Simulation summary

Calculations on the complex formed by Zn replacing Ga and a Ga vacancy in GaN (charge -1, spin 3/2, about C1 symmetry, nucleus: Ga with 4 N at 1.93 to 1.95 Å, 5.16 Å from the atom with the most spin) with HSE06 (remark: the isotropic part lacks core polarization) yield an A_iso(⁶⁹Ga) of -33.4 MHz and a dipolar hyperfine coupling T(⁶⁹Ga) (A∥ = A_iso + 2T) of 1.07 MHz.